DFT results

[r²SCAN+rVV10] amorphous Sb36As28Se36 (remark: a learned potential made the glass): harmonic heat capacity (500 K) = 0.264 J/(g K), harmonic heat capacity (600 K) = 0.265 J/(g K)
[r²SCAN+rVV10] amorphous In69Sn21Zn10 oxide (remark: a learned potential made the glass): harmonic heat capacity (500 K) = 0.427 J/(g K), harmonic heat capacity (600 K) = 0.439 J/(g K)
[r²SCAN] a-Co65Hf18Nb10Ta7 (at.%) (remark: a learned potential made the glass): harmonic heat capacity (500 K) = 0.264 J/(g K), harmonic heat capacity (600 K) = 0.266 J/(g K)
[r²SCAN+rVV10] amorphous Sb19Ge16S43Te22 (remark: a learned potential made the glass): harmonic heat capacity (100 K) = 0.208 J/(g K), harmonic heat capacity (150 K) = 0.253 J/(g K), harmonic heat capacity (200 K) = 0.278 J/(g K), harmonic heat capacity (250 K) = 0.292 J/(g K), harmonic heat capacity (300 K) = 0.302 J/(g K), harmonic heat capacity (400 K) = 0.311 J/(g K)
[r²SCAN+rVV10] non-crystalline (TiO2)0.857(Ta2O5)0.143 (remark: a learned potential made the glass): harmonic heat capacity (100 K) = 0.186 J/(g K), harmonic heat capacity (150 K) = 0.293 J/(g K), harmonic heat capacity (200 K) = 0.379 J/(g K), harmonic heat capacity (250 K) = 0.444 J/(g K), harmonic heat capacity (300 K) = 0.493 J/(g K), harmonic heat capacity (400 K) = 0.556 J/(g K)
[r²SCAN+rVV10] non-crystalline Hf0.62La0.25Zr0.13O1.12N0.5 (remark: a learned potential made the glass): harmonic heat capacity (500 K) = 0.325 J/(g K), harmonic heat capacity (600 K) = 0.334 J/(g K)
[r²SCAN+rVV10] amorphous B59N41 at 3.486 g/cm³ (remark: a learned potential made the glass; the glass is under strong stress): harmonic heat capacity (500 K) = 1.28 J/(g K), harmonic heat capacity (600 K) = 1.46 J/(g K)
[r²SCAN+rVV10] non-crystalline (SiO2)0.795(B2O3)0.151(Li2O)0.054 (remark: a learned potential made the glass; the cells have voids): harmonic heat capacity (500 K) = 1.05 J/(g K), harmonic heat capacity (600 K) = 1.13 J/(g K)
[r²SCAN+rVV10] amorphous Al64P25B11 oxide (remark: a learned potential made the glass): harmonic heat capacity (100 K) = 0.251 J/(g K), harmonic heat capacity (150 K) = 0.412 J/(g K), harmonic heat capacity (200 K) = 0.553 J/(g K), harmonic heat capacity (250 K) = 0.671 J/(g K), harmonic heat capacity (300 K) = 0.768 J/(g K), harmonic heat capacity (400 K) = 0.911 J/(g K)
[r²SCAN+rVV10] non-crystalline (SiO2)0.89(SrO)0.11 (remark: a learned potential made the glass): harmonic heat capacity (100 K) = 0.257 J/(g K), harmonic heat capacity (150 K) = 0.392 J/(g K), harmonic heat capacity (200 K) = 0.504 J/(g K), harmonic heat capacity (250 K) = 0.598 J/(g K), harmonic heat capacity (300 K) = 0.677 J/(g K), harmonic heat capacity (400 K) = 0.797 J/(g K)
[r²SCAN] a-Fe62Mo10W8B20 (at.%) (remark: a learned potential made the glass): harmonic heat capacity (500 K) = 0.386 J/(g K), harmonic heat capacity (600 K) = 0.392 J/(g K)
[r²SCAN+rVV10] non-crystalline Hf0.62Mg0.17Zr0.15Si0.06O1.54N0.19 (remark: a learned potential made the glass): harmonic heat capacity (100 K) = 0.131 J/(g K), harmonic heat capacity (150 K) = 0.199 J/(g K), harmonic heat capacity (200 K) = 0.253 J/(g K), harmonic heat capacity (250 K) = 0.293 J/(g K), harmonic heat capacity (300 K) = 0.323 J/(g K), harmonic heat capacity (400 K) = 0.361 J/(g K)
[r²SCAN+rVV10] non-crystalline As13Sb34Se53 (at.%) (remark: a learned potential made the glass): harmonic heat capacity (500 K) = 0.265 J/(g K), harmonic heat capacity (600 K) = 0.266 J/(g K)
[r²SCAN+rVV10] non-crystalline (ZnO)0.795(Al2O3)0.205 (remark: a learned potential made the glass): harmonic heat capacity (100 K) = 0.246 J/(g K), harmonic heat capacity (150 K) = 0.357 J/(g K), harmonic heat capacity (200 K) = 0.446 J/(g K), harmonic heat capacity (250 K) = 0.514 J/(g K), harmonic heat capacity (300 K) = 0.565 J/(g K), harmonic heat capacity (400 K) = 0.633 J/(g K)
[r²SCAN+rVV10] non-crystalline (Al2O3)0.361(BaO)0.299(HfO2)0.177(SrO)0.163 (remark: a learned potential made the glass): harmonic heat capacity (100 K) = 0.189 J/(g K), harmonic heat capacity (150 K) = 0.273 J/(g K), harmonic heat capacity (200 K) = 0.340 J/(g K), harmonic heat capacity (250 K) = 0.393 J/(g K), harmonic heat capacity (300 K) = 0.433 J/(g K), harmonic heat capacity (400 K) = 0.487 J/(g K)
[r²SCAN] a-Fe64Hf19B17 (at.%) (remark: a learned potential made the glass): harmonic heat capacity (500 K) = 0.329 J/(g K), harmonic heat capacity (600 K) = 0.333 J/(g K)